Calculated properties

Q: What does PBE0-D3(BJ)//ωB97X-D3(BJ) give for the gas-phase DI channel e⁻ + RuH₂(PF₃)₃ → 2e⁻ + RuH(PF₃)₃⁺ + H (remark: not checked against measurements)?
A: The thermodynamic threshold (T = 0 K) is 10.24 eV.

Task: estimate the PBEsol on rescaled r2SCAN geometries (VASP) result for B substituting for In at an intrinsic stacking fault (ISF) on (111) in indium monophosphide [F4̄3m] (q = 0, with respect to the same defect in the bulk) (remark: not checked against measurements).
Answer: E_site at d = 0.4 Å from the fault center (cation-face side, hexagonal layer) 0.026 eV, site energy at 3.0 Å from the fault center toward the anion face (hexagonal stacking) 0.059 eV and segregation energy in a cubic-stacked layer 3.9 Å from the fault centre towards the cation face -0.020 eV

Task: estimate the r2SCAN-D4//rev-vdW-DF2 result for solid C8H24O12Si8 (SMILES C[Si]12O[Si]3(C)O[Si]4(C)O[Si](C)(O1)O[Si]1(C)O[Si](C)(O2)O[Si](C)(O3)O[Si](C)(O4)O1) (molecular crystal, space group R-3, 1 formula unit per primitive cell) (remark: the same calculation in rev-vdW-DF2 missed its lab check on differences between like compounds; melting and decomposition are ignored).
Answer: log10 vapour pressure (Pa) at 25 °C -9.4, log10 vapour pressure (Pa) at 250 °C 1.4, log10 vapour pressure (Pa) at 300 °C 2.6, log10 vapour pressure (Pa) at 350 °C 3.6 and equilibrium sublimation temperature at p = 1 Torr 554 K

Q: What does r2SCAN+rVV10 give for the etch step (*Ge)SiF3 + *Ge-F → *Ge + *Ge + SiF4(g) (SiF4 leaving, with a neighbour's F; once the site has reacted with 2 F2; Ge in place of three of the site's Si neighbours) on Si(100)-(2×1):F with one F on each dimer atom (cell area 1.18 nm²) (remark: this method missed its lab check on desorption)?
A: The overall reaction energy to the desorbed products is -0.09 eV and the product desorption energy is 0.42 eV.

Q: What does r2SCAN+rVV10 give for polar orthorhombic (Pca21) HfO₂ with Ca on 3.12% of the cation sites and compensating vacancies on 1.56% of the O sites (film orientation (001), +3% biaxial strain, Hf₃₁CaO₆₃ simulation cell, one quasi-random structure)?
A: The volume per cation is 34.74 Å3, the mean displacement of the anions along the polar axis from the cubic fluorite positions is 0.235 Å and the mean of the two in-plane normal stresses (positive in tension) is 11.4 GPa.

Q: What does LAK on r2SCAN geometries give for a Zn atom (bonded to 5 O; 2.58 Å from the defect) at an O vacancy holding two H (charge +2; as one H on metal and a hydroxyl; the missing O was bonded to 3 In and 1 Ga; nearest metals Ga at 1.8 Å, In at 2.3 Å, In at 2.5 Å, In at 2.5 Å and Ga at 3.6 Å) in a-InGaZnO (In:Ga:Zn = 2:1:2) (remark: such values missed their lab check; a learned potential made the glass; the sign means little, as η is near 1)?
A: The nuclear quadrupole coupling constant C_Q of ⁶⁷Zn is 16.2 MHz.

Q: What does scalar-relativistic r2SCAN give for the Cr + Y system (two neutral atoms in free space) (lowest-lying electronic state obtained)?
A: The highest occupied molecular orbital (HOMO) energy at r = 0.25 Å is -3.99 eV, the highest occupied molecular orbital (HOMO) energy at r = 0.3 Å is -5.04 eV, the highest occupied molecular orbital (HOMO) energy at r = 0.35 Å is -4.99 eV, the highest occupied molecular orbital (HOMO) energy at r = 0.4 Å is -5.31 eV, the highest occupied molecular orbital (HOMO) energy at r = 0.45 Å is -4.37 eV and the highest occupied molecular orbital (HOMO) energy at r = 0.5 Å is -3.99 eV.

Q: What does rev-vdW-DF2 give for the bond-breaking step that turns adsorbed SiF₃I into adsorbed SiF₃ plus iodine adatom on Ni/Si-terminated NiSi(111) (remark: not checked against measurements)?
A: The reaction energy for separately adsorbed reactants and products is -1.52 eV.

Q: What does HSE06 (relaxed in HSE06) give for interstitial H in amorphous In-Zn oxide (In:Zn = 1:3) (153-atom sample no. 4, Fermi level at the conduction band minimum, against ½H2) (remark: a learned potential made the glass; not checked against measurements)?
A: The lowest defect formation energy over all sites, charge state +1 is -0.91 eV and the lowest formation energy over sites at charge -1, considering only hydride configurations at -1 is 1.05 eV.

Q: What does r2SCAN+rVV10 give for the reaction SiH2Cl2(g) → SiH2Cl* + Cl* (dissociative adsorption; SiH2Cl goes to the N atom and Cl to the Ga atom) at two bonded surface atoms (bare Ga and bare N) on bare (112̄0) face of GaN (simulation cell of area 1.14 nm²) (remark: its k-points omit Γ, so the gap may be too wide)?
A: The theoretical gap between the highest occupied and lowest unoccupied levels of the unreacted thin slab (surface states included) is 3.08 eV and the theoretical final-state thin-slab band gap (products adsorbed, surface states included) is 2.97 eV.

Task: estimate the r2SCAN result for the (100) surface of HfO2 [P21/c] (baddeleyite structure, axes a < b < c, β = 100°, 20.2 Å slab, relaxed in the 1×1 cell, cut between atomic planes 0.72 Å apart, with O outermost on both sides, for the O atom 1.78 Å below the outermost atom).
Answer: outward relaxation relative to the bulk-terminated position 0.06 Å, lateral atomic relaxation from the bulk-truncated position 0.02 Å, Bader charge -1.38 e and shortest oxygen-hafnium distance 2.179 Å

Task: estimate the PBE0-D3(BJ) on r2SCAN+rVV10 geometries result for the reaction Si-N + NH3 → Si-NH2 + H-N of one molecule with one Si-N bond in glassy Si₃N₄ (scission of a representative 1.84 Å bond, with 4 N around the attacked silicon and 3 Si around the leaving nitrogen, whose other bonds lie 102° and 118° from it) (remark: not checked against measurements; a learned potential made the glass; other bonds change too; the molecule is no longer intact at the start).
Answer: initial-state energy (molecule next to the bond) referenced to the free gas and the bare glass 1.52 eV